Calculated properties

formula  symmetry  system  functional  remark  isotropic hyperfine parameter a(⁶⁹Ga) [MHz]  axial hyperfine coupling constant b of ⁶⁹Ga (with A∥ = a + 2b) [MHz]
wurtzite gallium(III) nitride  -  defect pair of an Al dopant on a Ga site and a Ca dopant on a Ga site, charge 0, spin 1/2, about C1 symmetry, nucleus: Ga with 4 N at 1.92 to 1.96 Å, 1.96 Å from the atom with the most spin  DD-PBE0 on HSE06 geometries  the isotropic part lacks core polarization  -93.0  1.79
beta-Ga2O3  C2/m  Hg on Ga's site, charge 0, spin 1/2, on the Ga site with 6 O at a mean 2.00 Å, about C1 symmetry, nucleus: Ga with 6 O at 1.94 to 2.04 Å, 3.13 Å from the atom with the most spin  r2SCAN on HSE06 geometries  the isotropic part lacks core polarization; in a test radical the isotropic part was over 25% off the all-electron value  -22.2  -0.32